Computed values

Within r²SCAN, CoAl3 (space group No. 194) is found to have an electrons per atom (filled shells, Co 3d) of 8.1, a band centre from the Fermi level (filled shells, Co 3d) of -2.38 eV, an electrons per atom (filled shells, Al 3p) of 2.2 and a band centre from the Fermi level (filled shells, Al 3p) of -4.63 eV. Within r2SCAN+rVV10, Na2Mg(SO3)2·2H2O (space group P-1) is found to have an electrons per atom (filled shells, H 1s) of 0.4, a band centre from the valence band top (filled shells, H 1s) of -7.71 eV, an electrons per atom (filled shells, S 3p) of 2.1, a band centre from the valence band top (filled shells, S 3p) of -4.97 eV, an electrons per atom (filled shells, O 2p) of 5.0 and a band centre from the valence band top (filled shells, O 2p) of -3.60 eV. Within r2SCAN+rVV10, C3H6BiI2NS2 (space group C2/c) is found to have an electrons per atom (filled shells, I 5p) of 5.3 and a band centre from the valence band top (filled shells, I 5p) of -1.01 eV. Sr2Pd3AgGa4 (space group No. 115) was studied in r²SCAN, where its electrons per atom (filled shells, Ga 4p) equals 2.3 and its band centre from the Fermi level (filled shells, Ga 4p) equals -2.57 eV.